Within optB88-vdW//r2SCAN+rVV10, the reaction CoCp(CO)2 → Co(C5H5)(CO)* + CO (CoCp(CO)2 = dicarbonyl(cyclopentadienyl)cobalt) on amorphous Al2O3 with 7.2 OH per nm² (1.11 nm² cell) (remark: r2SCAN+rVV10 missed its lab check on barriers; one patch of a glass that a learned potential made; the slab has a lower form) is found to have an energy of the transition state with respect to the separated reactants of 0.61 eV.
Within rev-vdW-DF2//r2SCAN+rVV10, the reaction C4H9S* + H2 → BuSH + H* at a full inhibitor layer of butanethiol (bound by BuSH → C4H9S* + ½ H2; 5.7 per nm²) on clean ruthenium (0001) surface (1.57 nm² supercell) (remark: r2SCAN+rVV10 missed its lab check on layers' densities and losses; a higher saddle may lie on the way; a lower path may exist; the saddle may be that of another motion) is found to have an energy of the transition state with respect to the separated reactants of 0.72 eV and a largest barrier from any local minimum along the path of 1.28 eV.
Within rev-vdW-DF2//r2SCAN+rVV10, the reaction Mo(PhEt)2 → Mo(PhEt)* + PhEt* (Mo(PhEt)2 = bis(ethylbenzene)molybdenum) at a full inhibitor layer of ethanol (bound by EtOH → C2H5O* + ½ H2; 5.9 per nm²) on clean molybdenum (110) surface (1.54 nm² supercell) (remark: not checked against measurements; from a constrained structure, not a true saddle; the inhibitors move aside, over an unknown barrier; the top may be a constrained point on the way into the layer) is found to have an energy of the transition state with respect to the separated reactants of 3.76 eV, an activation barrier from the adsorbed state of 4.19 eV and a TS energy on the inhibited surface relative to that on the uninhibited surface, each at its best site of 6.66 eV.
The reaction N-H* + Ru(tmm)(CO)3 → N-Ru(CO)3(tmm·H)* (Ru(tmm)(CO)3 = tricarbonyl(trimethylenemethane)ruthenium) at a full inhibitor layer of CF3COOH (bound by CF3COOH + NH2* → C2O2F3* + NH3; 3.4 per nm²), less one molecule per cell, on amorphous Si3N4 with 4.3 NH2 and 4.3 NH per nm² (1.16 nm² cell) was studied in r2SCAN+rVV10 (remark: not checked against measurements; from a constrained structure, not a true saddle; its edge-sharing tetrahedra may be unusually reactive; one patch of a glass that a learned potential made; the slab has a lower form; the true top may be higher), where its energy of the transition state with respect to the separated reactants equals 0.40 eV, its activation barrier from the adsorbed state equals 1.18 eV and its TS energy on the inhibited surface relative to that on the uninhibited surface, each at its best site equals 0.03 eV.
Within rev-vdW-DF2//r2SCAN+rVV10, the reaction HfCl4 → HfCl3* + Cl* at a full inhibitor layer of pentanenitrile (bound by BuCN → C5H8N* + ½ H2; 2.7 per nm²) on clean tungsten (110) surface (1.48 nm² supercell) (remark: not checked against measurements; the top may be a constrained point on the way into the layer) is found to have an energy of the transition state with respect to the separated reactants of -0.13 eV and a TS energy on the inhibited surface relative to that on the uninhibited surface, each at its best site of 2.49 eV.
The reaction O-H* + TiCl4 → O-TiCl3* + HCl at a full inhibitor layer of bis(dimethylamino)dimethylsilane (bound by SiMe2(NMe2)2 + H* → SiC4H12N* + C2H7N; 2.1 per nm²), less one molecule per cell, on amorphous SiO2 with 4.1 OH per nm² (1.45 nm² cell) was studied in optB88-vdW//r2SCAN+rVV10 (remark: not checked against measurements; a higher saddle may lie on the way; an unconfirmed saddle; one patch of a glass that a learned potential made; the reference layer relaxed to a lower form; the slab has a lower form), where its energy of the transition state with respect to the separated reactants equals -0.03 eV and its activation barrier from the adsorbed state equals 0.48 eV.
The reaction O-H* + AlMe2(OiPr) → O-AlMe(OiPr)* + CH4 (AlMe2(OiPr) = isopropoxodimethylaluminium) on a-HfO2 (6.7 OH/nm²) (1.19 nm² supercell) was studied in HSE06-D3(BJ)//r2SCAN+rVV10 (remark: r2SCAN+rVV10 missed its lab check on barriers; one patch of a glass that a learned potential made), where its energy of the transition state with respect to the separated reactants equals -1.75 eV.
Within ωB97M-V//r2SCAN+rVV10, the reaction O-H* + Si(OEt)4 → O-Si(OEt)3* + EtOH (first ligand exchange) on a-InGaZnO4 with 6.9 OH/nm² (1.16 nm² surface cell) (remark: r2SCAN+rVV10 missed its lab check on barriers; one patch of a glass that a learned potential made) is found to have an ETS − E(separated reactants) of -0.53 eV, an Ea,rev (from adsorbed products) of 1.26 eV and an overall activation energy, largest rise from any state to a later one, with desorption included of 0.75 eV.
Within rev-vdW-DF2//r2SCAN+rVV10, the reaction O-[C5H13O2Si]* + HfCl4 → O-HfCl3* + [C5H13O2Si]Cl* at a full inhibitor layer of trimethoxy(propyl)silane (bound by Si(nPr)(OMe)3 + H* → SiC5H13O2* + CH4O; 2.0 per nm²), less one molecule per cell, on a-TiO2 (4.1 OH/nm²) (1.46 nm² supercell) (remark: not checked against measurements; one patch of a glass that a learned potential made) is found to have an energy of the transition state with respect to the separated reactants of -0.21 eV and an activation barrier from the adsorbed state of 1.29 eV.
The reaction [C5H7O2]* + TiCl4 → Cl* + [C5H7O2]TiCl3* at a full inhibitor layer of acetylacetone (enol) (bound by Hacac → C5H7O2* + ½ H2; 3.4 per nm²) on bare TiN(100) (1.78 nm² cell) was studied in optB88-vdW//r2SCAN+rVV10 (remark: not checked against measurements; from a constrained structure, not a true saddle; the top may be a constrained point on the way into the layer), where its energy of the transition state with respect to the separated reactants equals 0.97 eV.
The reaction [C2H2O2]H* + RuO4 → [C2H2O2]ORuO2(OH)* at a full inhibitor layer of acetic acid (bound by AcOH → C2H3O2* + ½ H2; 6.7 per nm²) on bare Cu(111) (1.48 nm² cell) was studied in optB88-vdW//r2SCAN+rVV10 (remark: not checked against measurements; from a constrained structure, not a true saddle), where its energy of the transition state with respect to the separated reactants equals -0.47 eV.
The reaction O-H* + MoCl5 → O-MoCl4* + HCl at a full inhibitor layer of aniline (bound by aniline + OH* → C6H6N* + H2O; 4.2 per nm²) on model native oxide of Cu: Cu2O(100), bridging OH coverage 5.6 per nm² (1.43 nm² supercell) was studied in r2SCAN+rVV10 (remark: not checked against measurements), where its energy of the transition state with respect to the separated reactants equals 1.27 eV, its TS energy on the inhibited surface relative to that on the uninhibited surface, each at its best site equals 3.51 eV, its reaction energy to the adsorbed products, relative to the separated reactants equals -0.17 eV and its net reaction energy with reactants and products at infinite separation equals 0.13 eV.
The reaction Si-H + HF → Si-F + H2 of one molecule with one Si-H bond in silicon-rich hydrogenated amorphous silicon nitride (SiN:H) with 13% H (modelled as Si52N56H16) (at one 1.49 Å bond picked for a low transition state, with the attacked Si bonded to 1 H, 2 N and 1 Si, and the leaving H to 1 Si) was studied in PBE0-D3(BJ) on r2SCAN+rVV10 geometries (remark: barely checked against measurements; the glass is a bond-switching model; probably about 0.2 eV too low, to judge by coupled cluster on molecules), where its ETS (vs. free gas + empty glass) equals 0.66 eV and its barrier to reaction from the molecule's energetically most favourable state beside the bond equals 1.21 eV.
Within ωB97M-V//r2SCAN+rVV10, the reaction Ru(EtCp)* + H2 → RuH* + EtCpH on O-Ru(EtCp)* on amorphous Ta2O5 (4.7 OH nm⁻²) formed from Ru(EtCp)2 and O-H* by EtCpH elimination (1.27 nm² supercell) (remark: not checked against measurements; a lower path may exist; one patch of a glass that a learned potential made; the saddle covers only part of the step; the slab has a lower form) is found to have an energy of the transition state with respect to the separated reactants of 1.04 eV.
The reaction Si-CH3 + NH3 → Si-NH2 + CH4 of one molecule with one Si-CH3 bond in hydrogenated amorphous silicon carbonitride (SiCN:H) with 39% H (modelled as Si36N22C28H54) (at one 1.87 Å bond picked as typical, with the attacked Si bonded to 1 N and 3 C, and the leaving C to 3 H and 1 Si at angles of 105°, 113° and 116° to the bond) was studied in PBE0-D3(BJ) on r2SCAN+rVV10 geometries (remark: barely checked against measurements; the glass is a bond-switching model; probably about 0.2 eV too low, to judge by coupled cluster on molecules), where its ETS (vs. free gas + empty glass) equals 2.21 eV and its barrier to reaction from the molecule's energetically most favourable state beside the bond equals 0.88 eV.